Crystal	Symmetry	Case	Functional	Remark	Result
monoclinic Si8CGe7	Pm, #6	Ga_{Si} center (site 4 of 8), dopant: Ga, 12.5%	WC	-	DOS within ~0.4 eV of EF 0.159 states/eV per atom
tetragonal HfPd2Si2 (100)	I4/mmm, #139	7.8 Å thin film	vdW-DF3-opt1	-	calculated E_gap 0.00 eV
La2Ni3Ga2	P21/m	Al substituting for Ga, 1 in 8	HSE06	doubtful: it includes the strain energy of another functional's geometry	ΔE_sub 0.01 eV
Y3Sc2InN6	Pmm2	-	HSEsol	doubtful	CBM effective mass 0.28 m_e
TiNb2Ru4Al	R-3m	neutral Ti-on-Nb antisite, 32-atom cell	HISS	-	DOS within ~0.4 eV of EF 0.210 states/eV per atom
cubic HfMoFe4	F-43m, #216	neutral Va_{Mo} center, 24 atoms/cell	r2SCAN	-	DOS within ~0.4 eV of EF 0.875 states/eV per atom; spin polarization near EF 18.57 %; total spin magnetic moment of the cell 33.06 Bohr magnetons; highest spin moment of any atom 2.550 Bohr magnetons
HfTi7N8	C2/m	-	PBEsol	-	DOS within ~0.4 eV of EF 0.408 states/eV per atom
cubic V3P	Pm-3n, #223	neutral Va_{P} center, vanadium-rich, 32 atoms/cell	LDA	doubtful: it includes the strain energy of another functional's geometry	E_f 3.58 eV
CsKPb2Br6	Amm2	-	PBEsol	-	hole effective mass mh* harmonically averaged over directions 0.659 m_e; arithmetic mean of the Voigt and Reuss shear moduli 7.06 GPa; VRH Young's modulus 18.72 GPa; maximum zone-centre vibrational frequency of the computational cell 146.3 cm⁻¹; formation energy referenced to the Cmcm phases of CsPbBr3 and KPbBr3 1.037 meV atom⁻¹; ν_VRH 0.326
orthorhombic La2InGe (010)	Amm2, #38	6.9 Å thin film	HSE06	doubtful: the cell's symmetry or starting geometry may have kept it from a lower structure	electron work function 3.23 eV
rhombohedral CaMgSc4O8	R3m, #160	Zr_{Sc} center (4-fold site), 1 out of 16	SevenNet-0 (machine-learned potential)	-	ΔE_sub 0.67 eV
TiMoReS6	-	atomically thin sheet	PBEsol	-	electron work function 5.49 eV